DFT results

| formula | symmetry | system | theory | remark | surface energy per unit area [J/m^2] | experiment |
|---|---|---|---|---|---|---|
| V5Al | Cmmm | (100) surface, 6.4 Å film | HSE | doubtful: it includes the strain energy of another functional's geometry | 2.76 | - |
| Ca3HfZr2N6 | C2/m | (100) surface, 14.1 Å film | GGA-PBEsol | - | 1.06 | - |
| (010)-oriented RbSb surface | P2$_1$/c | film thickness 17.9 Å | SevenNet-0 (machine-learned potential) | - | 0.19 | - |
| (100)-oriented Zr$_5$HfN$_5$ surface | C2/m | film thickness 14.5 Å | BEEF-vdW | doubtful: it includes the strain energy of another functional's geometry | 2.74 | - |
| (010)-oriented ordered Mg$_{0.5}$Zn$_{0.5}$S surface | Pnma | film thickness 5.5 Å | SevenNet-0 (machine-learned potential) | - | 0.70 | - |
| (11-20)-oriented Y$_3$Sb$_2$S surface | P-3m1 | film thickness 12.5 Å | GGA-PBEsol | - | 1.07 | - |
| (100)-oriented Sn$_3$Pt$_7$ surface | C2/m | film thickness 22.8 Å | HISS | doubtful: it includes the strain energy of another functional's geometry | 1.18 | - |
| (010)-oriented zinc selenide surface | Pmmn | film thickness 12.3 Å | GGA-PBEsol | - | 0.23 | ZnSe (F-43m): surface energy = 0.6 J/m² ((110) face, fracture energy, fracture experiments) |
| (10-11)-oriented Sn$_4$AuPd$_2$ surface | R-3m | film thickness 11.2 Å | PET-OMat-S (machine-learned potential) | - | 0.53 | - |
| (100)-oriented MoSi2-type AlAu$_2$ surface | - | film thickness 11.7 Å | r2SCAN+SOC | - | 1.31 | - |
| In3Al2PAs4 | Imm2 | (100) surface, 4.1 Å film | GGA-PBEsol | - | 0.56 | - |
| (001)-oriented V$_4$MgS$_8$ surface | F-43m | film thickness 9.7 Å | PET-OMat-S+D3(BJ) (machine-learned potential) | - | 0.57 | - |